DFT results

amorphous LaAlO3, reaction Al-O + H2 → Al-H + H-O of one molecule with one Al-O bond, at one 1.81 Å bond picked as typical, with the attacked Al bonded to 5 O, and the leaving O to 2 Al and 1 La at angles of 114° and 125° to the bond by r2SCAN+rVV10 (remark: a learned potential made the glass; other bonds change too; the attacked bond doesn't fully break) => ZPE correction to the TS energy (relative to the gas-phase molecule and the empty glass) 0.15 eV, reaction-energy zero-point correction ΔZPE (free gas and pristine glass as reference) 0.22 eV
GeSe2 glass, reaction Ge-Se + H2 → Ge-H + H-Se of one molecule with one Ge-Se bond, at one 2.37 Å bond picked as typical, with the attacked Ge bonded to 4 Se, and the leaving Se to 2 Ge at an angle of 98° to the bond by r2SCAN+rVV10 (remark: a learned potential made the glass; other bonds change too) => ZPE correction to the TS energy (relative to the gas-phase molecule and the empty glass) 0.09 eV
amorphous MgAl2O4, reaction Mg-O + HF → Mg-F + H-O of one molecule with one Mg-O bond, at one 2.01 Å bond picked for a low transition state, with the attacked Mg bonded to 5 O, and the leaving O to 2 Al and 1 Mg at angles of 98° and 151° to the bond by r2SCAN+rVV10 (remark: a learned potential made the glass; the attacked bond doesn't fully break) => ZPE correction to the TS energy (relative to the gas-phase molecule and the empty glass) 0.05 eV
m-ZrO2(-111) surface hydroxylated with 4.5 bridge-bonded OH per nm², reaction O-H* + TaCl5 → O-TaCl4* + HCl (first ligand exchange), 1.33 nm² cell by r2SCAN+rVV10 (remark: the saddle covers only part of the step) => difference in zero-point energy between the transition state and the separated reactants -0.06 eV
hydrogenated amorphous silicon, with 10% H (modelled as H12Si108), reaction Si-Si + HBr → Si-Br + H-Si of one molecule with one Si-Si bond, at one 2.29 Å bond picked as typical, with the attacked Si bonded to 1 H and 3 Si, and the leaving Si to 4 Si at angles of 103°, 113° and 123° to the bond by r2SCAN+rVV10 (remark: a learned potential made the glass; some cells of the glass have a lower form; the attacked bond doesn't fully break) => ZPE correction to the TS energy (relative to the gas-phase molecule and the empty glass) -0.04 eV
amorphous SiCN:H dielectric whose H atomic fraction is 21% (represented by Si46N32C26H28), reaction Si-N + HCl → Si-Cl + H-N of one molecule with one Si-N bond, at one 1.73 Å bond picked as typical, with the attacked Si bonded to 2 N and 2 C, and the leaving N to 3 Si at angles of 121° and 122° to the bond by r2SCAN+rVV10 (remark: the glass is a bond-switching model; this glass's gap and easiest reactions may be those of defects; the attacked bond doesn't fully break) => ZPE correction to the TS energy (relative to the gas-phase molecule and the empty glass) -0.01 eV, reaction-energy zero-point correction ΔZPE (free gas and pristine glass as reference) 0.15 eV
Na2Si2O5 glass, reaction Si-O + HF → Si-F + H-O of one molecule with one Si-O bond, at one 1.61 Å bond picked as typical, with the attacked Si bonded to 4 O, and the leaving O to 2 Si at an angle of 162° to the bond by r2SCAN+rVV10 (remark: a learned potential made the glass; other bonds change too; leaves out any barrier to the bond's final parting; a higher saddle may lie on the way) => ZPE correction to the TS energy (relative to the gas-phase molecule and the empty glass) 0.05 eV
Ga2O3 glass, reaction Ga-O + H2S → Ga-SH + H-O of one molecule with one Ga-O bond, at one 1.91 Å bond picked for a low transition state, with the attacked Ga bonded to 5 O, and the leaving O to 3 Ga at angles of 120° and 121° to the bond by r2SCAN+rVV10 (remark: a learned potential made the glass; other bonds change too; rough, as the saddle's unstable mode wasn't resolved; the attacked bond doesn't fully break) => ZPE correction to the TS energy (relative to the gas-phase molecule and the empty glass) 0.10 eV
a-Si3N4 surface at coverages of 4.3 nm⁻² for NH2 and 4.3 nm⁻² for NH, etch step (*N)3SiF + HCl(g) → (*N)2SiClF + *NH (HCl breaking the Si-N back bond), at the Si that starts bonded to F at 1.61, N at 1.74, N at 1.74 and N at 1.75 Å, whose 1.74 Å bond breaks, 1.16 nm² cell by r2SCAN+rVV10 (remark: one patch of a glass that a learned potential made; one site of one small amorphous model; the saddle covers only a later part of the step; the surface is metastable, as it has a lower form) => zero-point correction to the barrier measured from the separated reactants 0.12 eV
amorphous carbon-doped silicon oxide (SiCOH) with a methyl/Si molar ratio of one third (represented by Si30C10O55H30), reaction Si-O + HBr → Si-Br + H-O of one molecule with one Si-O bond, at one 1.62 Å bond picked as typical, with the attacked Si bonded to 4 O, and the leaving O to 2 Si at an angle of 137° to the bond by r2SCAN+rVV10 (remark: the glass is a bond-switching model; rough, as the saddle's unstable mode wasn't resolved; the attacked bond doesn't fully break) => ZPE correction to the TS energy (relative to the gas-phase molecule and the empty glass) 0.13 eV
Si2N2O glass, reaction Si-N + CH3OH → Si-OCH3 + H-N of one molecule with one Si-N bond, at one 1.73 Å bond picked for a low transition state, with the attacked Si bonded to 1 O and 3 N, and the leaving N to 3 Si at angles of 93° and 156° to the bond by r2SCAN+rVV10 (remark: a learned potential made the glass; the attacked bond doesn't fully break; a higher saddle may lie on the way) => ZPE correction to the TS energy (relative to the gas-phase molecule and the empty glass) 0.01 eV
amorphous GeSe, reaction Ge-Ge + H2 → Ge-H + H-Ge of one molecule with one Ge-Ge bond, at one 2.55 Å bond picked as typical, with the attacked Ge bonded to 2 Se and 2 Ge, and the leaving Ge to 3 Se and 1 Ge at angles of 105°, 115° and 132° to the bond by r2SCAN+rVV10 (remark: a learned potential made the glass; other bonds change too; includes a lasting rearrangement of the glass; a higher saddle may lie on the way) => ZPE correction to the TS energy (relative to the gas-phase molecule and the empty glass) 0.08 eV
clean Pt(111), reaction MoOCl4 → MoOCl3* + Cl* (dissociative adsorption), 1.07 nm² cell by r2SCAN+rVV10 (remark: its electronic state is in doubt; the saddle covers only a later part of the step) => difference in zero-point energy between the transition state and the separated reactants 0.00 eV
organosilicate glass (SiCOH) with CH3/Si = 1 (Si22C22O33H66 model), reaction Si-O + H2S → Si-SH + H-O of one molecule with one Si-O bond, at one 1.65 Å bond picked for a low product, with the attacked Si bonded to 3 O and 1 C, and the leaving O to 2 Si at an angle of 128° to the bond by r2SCAN+rVV10 (remark: the glass is a bond-switching model; rough, as the saddle's unstable mode wasn't resolved) => ZPE correction to the TS energy (relative to the gas-phase molecule and the empty glass) 0.09 eV